vanadium on In's site in free-standing monolayer InSe by r2SCAN+rVV10 with spin–orbit coupling (remark: such values missed their lab check) → (0/1+) charge transition level above the VBM -0.01 eV, (0/1+) charge transition level below the CBM 2.06 eV, ε(+1/0) vs. vacuum -6.25 eV, (1−/0) charge transition level above the VBM 1.84 eV, (1−/0) charge transition level below the CBM 0.21 eV, ε(0/-1) vs. vacuum -4.40 eV
ZnO, O monovacancy next to Ga on the Zn site (V_O–Ga_Zn), total spin moment of 0 μB in the +3 charge state and 1 μB in the +2 charge state, with a metastable structure in the +3 charge state by HSE06 hybrid DFT (remark: one charge is never the lowest (negative U); the pair isn't bound at some charges) → (2+/3+) charge transition level above the VBM 1.16 eV, (2+/3+) charge transition level below the CBM 1.38 eV
GaSb, Fe in an interstitial position (Feᵢ) by r2SCAN+rVV10 with HSE06 band edges (remark: an unsure finite-size correction; a lower state may be missing; spin-orbit coupling matters here, and is left out; less sure for a partly filled d or f shell) → (0/1+) charge transition level above the VBM 0.71 eV, (0/1+) charge transition level below the CBM 0.17 eV
β-Si3N4 (P63/m), Mg on Si's site next to interstitial H, net spin 1 μB at charge 0 and 0 μB at charge -1, in a metastable form at charge -1 by HISS (remark: this method missed its lab check) → (1−/0) charge transition level above the VBM 1.33 eV, (1−/0) charge transition level below the CBM 5.29 eV
an extra Ir atom in amorphous InGaZnO4, mean over cells' lowest sites by HSE06 on r2SCAN geometries (remark: not checked against measurements; a learned potential made the glass; charge or spin leaves the guest in some cells; an electronic state is unsure; a charge between them is left out, as it didn't stay on the guest) → (1−/3+) charge transition level above the VBM 2.52 eV
4H-SiC (P63mc), B on Si's site next to Ga on Si's site, in its lowest form at each charge by r2SCAN meta-GGA (remark: not checked against measurements) → (1−/0) charge transition level above the VBM 0.33 eV, shift per unit pressure of the (0/-1) defect level measured from the valence band edge, E_T − E_V -2 meV/GPa, linear pressure coefficient of E_CBM − ε(0/-1) 4 meV/GPa
m-ZrO₂, Ir on the Zr site (Ir_Zr), μ_tot(q = -1) = 0 μB, μ_tot(q = -2) = 1 μB by DD-r2SCAN (remark: one charge is never the lowest (negative U)) → (2−/1−) charge transition level above the VBM 4.81 eV, (2−/1−) charge transition level below the CBM 1.20 eV
c-BN, Mn on the B site (Mn_B), total spin moment of 3 μB in the +1 charge state and 4 μB in the 0 charge state, with a metastable structure in the +1 charge state by HSE06 hybrid DFT → (0/1+) charge transition level above the VBM 1.57 eV, (0/1+) charge transition level below the CBM 4.22 eV
yttrium aluminum garnet (Y₃Al₅O₁₂), Nb on the Al site (Nb_Al), lattice site of multiplicity 16 and Wyckoff letter a, bonded to 6 O, bond lengths averaging 1.92 Å by HSE06 hybrid DFT (remark: less sure for a partly filled d or f shell; the host's gap may be too narrow) → (1+/2+) charge transition level above the VBM 3.75 eV, (1+/2+) charge transition level below the CBM 2.53 eV, (0/1+) charge transition level above the VBM 4.79 eV, (0/1+) charge transition level below the CBM 1.50 eV, (1−/0) charge transition level above the VBM 5.75 eV, (1−/0) charge transition level below the CBM 0.54 eV
sinoite (Si₂N₂O), O-on-N antisite defect (O_N), μ_tot(q = -2) = 1 μB, μ_tot(q = -3) = 0 μB by HISS (remark: one charge is never the lowest (negative U); this method missed its lab check) → (3−/2−) charge transition level above the VBM 6.64 eV, (3−/2−) charge transition level below the CBM 0.79 eV
rutile (TiO₂), Co on the Ti site (Co_Ti) by DD-RSH-CAM (remark: not converged with the cell's size; less sure for a partly filled d or f shell; this method missed its lab check) → (3−/2−) charge transition level above the VBM 2.99 eV, (3−/2−) charge transition level below the CBM 1.13 eV
extra Mg atom in borosilicate glass with four B to 15 Si, averaged over the lowest-energy site in each cell by DD-PBE0 on r2SCAN geometries (remark: not checked against measurements; the glass is a bond-switching model) → (0/2+) charge transition level above the VBM 6.43 eV
anosovite-type Ta₃N₅, Cd on the Ta site (Cd_Ta), occupying 8f with 6 N neighbours at an average 2.09 Å by r2SCAN with HSE06 band edges → (0/3+) charge transition level above the VBM 0.99 eV, (0/3+) charge transition level below the CBM 1.28 eV
alpha-quartz SiO₂, B in an interstitial position (Bᵢ), total spin moment of 1 μB in the +2 charge state and 0 μB in the +1 charge state, with a metastable structure in the +1 charge state by r2SCAN meta-GGA (remark: one charge is never the lowest (negative U); this method missed its lab check) → (1+/2+) charge transition level above the VBM 2.80 eV, (1+/2+) charge transition level below the CBM 3.80 eV
theta-Al₂O₃, Al monovacancy (V_Al), Al site with 4 O ligands, mean bond length 1.77 Å, net spin moment 3 μB when the charge is +2 and 2 μB when it is +1 by HISS (remark: the same atoms are lower as another defect; the spin is unsure; this method missed its lab check) → (1+/2+) charge transition level above the VBM 0.54 eV, (1+/2+) charge transition level below the CBM 7.30 eV
luzonite Ga₀.₇₅Al₀.₂₅As (P-43m), Cd on the Al site (Cd_Al), alloy with an ordered atomic arrangement by HSE06 hybrid DFT (remark: may be too deep; not checked against measurements) → (1−/0) charge transition level above the VBM 0.23 eV, (1−/0) charge transition level below the CBM 1.44 eV
2H-MoSe₂, Ag on the Mo site (Ag_Mo) by DD-RSH-CAM (remark: not converged with the cell's size; less sure for a partly filled d or f shell) → (0/1+) charge transition level above the VBM 0.17 eV, (0/1+) charge transition level below the CBM 1.21 eV
4% biaxially tensile-strained free-standing ML 2H-MoS₂ containing one P_S defect by dielectric-dependent range-separated hybrid r2SCAN (remark: a charge is only barely stable; such values missed their lab check) → (0/1+) charge transition level above the VBM 0.01 eV, (0/1+) charge transition level below the CBM 1.75 eV, ε(+1/0) vs. vacuum -6.35 eV
ordered Hf₀.₅Zr₀.₅O₂ (P-1), Sr on the Hf site (Sr_Hf), alloy with an ordered atomic arrangement by DD-RSH-CAM → (0/1+) charge transition level above the VBM 1.43 eV, (0/1+) charge transition level below the CBM 5.10 eV, (2−/0) charge transition level above the VBM 1.98 eV, (2−/0) charge transition level below the CBM 4.55 eV
ordered Ga₀.₂₅Al₀.₇₅P (P-43m), Se on the P site (Se_P), alloy with an ordered atomic arrangement by DD-RSH-CAM + a hydrogenic model with r2SCAN's band mass (remark: this method missed its lab check) → (0/1+) charge transition level above the VBM 2.31 eV, (0/1+) charge transition level below the CBM 0.15 eV
zinc-blende InP (F-43m), Si on In's site next to interstitial H, in its lowest form at each charge by r2SCAN meta-GGA (remark: the pair may not be bound) → (0/2+) charge transition level above the VBM 0.49 eV, shift per unit pressure of the (+2/0) defect level measured from the valence band edge, E_T − E_V -43 meV/GPa, linear pressure coefficient of E_CBM − ε(+2/0) 128 meV/GPa
ordered Mg₀.₁₂₅Zn₀.₈₇₅Se (F-43m), Si in an interstitial position (Siᵢ), alloy with an ordered atomic arrangement by r2SCAN with HSE06 band edges (remark: a lower state may be missing; the host's gap may be too narrow) → (0/2+) charge transition level above the VBM 1.42 eV, (0/2+) charge transition level below the CBM 1.08 eV
beta-Ga₂O₃, O monovacancy next to N on the O site (V_O–N_O), O sites with 4 Ga ligands, mean bond length 2.01 Å, and 3 Ga ligands, mean bond length 1.87 Å, net spin moment 1 μB when the charge is 0 and 0 μB when it is -1, metastable geometry at charge 0 by HSE06 hybrid DFT (remark: one charge is never the lowest (negative U)) → (1−/0) charge transition level above the VBM 2.29 eV, (1−/0) charge transition level below the CBM 1.92 eV
m-HfO₂, Si on the Hf site next to Nb on the Hf site (Si_Hf–Nb_Hf), most stable geometry for each charge state by r2SCAN meta-GGA (remark: not checked against measurements) → (0/1+) charge transition level above the VBM 3.43 eV, shift per unit pressure of the (+1/0) defect level measured from the valence band edge, E_T − E_V 27 meV/GPa, linear pressure coefficient of E_CBM − ε(+1/0) -22 meV/GPa
Ga3AlP4 (P-43m), Ir on Al's site, an ordered alloy by DD-RSH-CAM (remark: spin-orbit coupling matters here, and is left out; less sure for a partly filled d or f shell; a charge may not be stable) → (2−/1−) charge transition level above the VBM 2.21 eV, (2−/1−) charge transition level below the CBM 0.16 eV
N on O's site in amorphous InGaZnO4 of low density (4.75 g/cm³), at an O site originally bonded to Ga at 1.84 Å, In at 2.04 Å, In at 2.11 Å by HSE06 hybrid DFT (remark: a learned potential made the glass; not checked against measurements, and a related check on crystals missed; one site in one model) → (1−/1+) charge transition level above the VBM 1.93 eV
Au_ad on free-standing ML 2H-WS₂ at 2% tensile biaxial strain by rev-vdW-DF2 (remark: such values missed their lab check) → (0/1+) charge transition level above the VBM 0.16 eV, (0/1+) charge transition level below the CBM 1.29 eV, ε(+1/0) vs. vacuum -5.70 eV, (1−/0) charge transition level above the VBM 1.53 eV, (1−/0) charge transition level below the CBM -0.08 eV, ε(0/-1) vs. vacuum -4.33 eV
zircon-type ZrSiO₄, Li on the Si site (Li_Si) by G0W0 from r2SCAN + r2SCAN relaxation energies (remark: the host's gap may be too narrow; the carriers probably lie mostly on the host's atoms; not converged with the cell's size; not checked against measurements) → (1+/2+) charge transition level above the VBM 1.28 eV, (0/1+) charge transition level above the VBM 2.38 eV
ordered Ga₀.₁₂₅Al₀.₈₇₅N (Cm), Pd on the Al site (Pd_Al), ordered-alloy cell, site 2a, N coordination number 4, mean interatomic distance to these N atoms 1.90 Å by HSE06 hybrid DFT (remark: less sure for a partly filled d or f shell; the host's gap may be too narrow) → (0/1+) charge transition level above the VBM 1.01 eV, (0/1+) charge transition level below the CBM 4.22 eV, (1−/0) charge transition level above the VBM 2.40 eV, (1−/0) charge transition level below the CBM 2.83 eV, (2−/1−) charge transition level above the VBM 3.45 eV, (2−/1−) charge transition level below the CBM 1.78 eV
Al7BN8 (Cm), Au on B's site, an ordered alloy by HSE06 hybrid DFT (remark: spin-orbit coupling matters here, and is left out; less sure for a partly filled d or f shell; a lower state may be missing; the host's gap may be too narrow) → (0/1+) charge transition level above the VBM 0.73 eV, (0/1+) charge transition level below the CBM 4.32 eV, (1−/0) charge transition level above the VBM 1.49 eV, (1−/0) charge transition level below the CBM 3.56 eV
Si, substitutional Se atom next to a substitutional As atom (Se_Si–As_Si), most stable geometry for each charge state by DD-r2SCAN → (0/1+) charge transition level above the VBM 0.90 eV, shift per unit pressure of the (+1/0) defect level measured from the valence band edge, E_T − E_V -7 meV/GPa, linear pressure coefficient of E_CBM − ε(+1/0) -10 meV/GPa
YAl₃N₄ (Cm), Rh on the Y site (Rh_Y), alloy with an ordered atomic arrangement by G0W0 from r2SCAN + r2SCAN relaxation energies (remark: less sure for a partly filled d or f shell; a charge may not be stable; an unsure finite-size correction; the carriers may be the host's own; the host's gap may be too narrow; not converged with the cell's size; not checked against measurements) → (2+/3+) charge transition level above the VBM -0.11 eV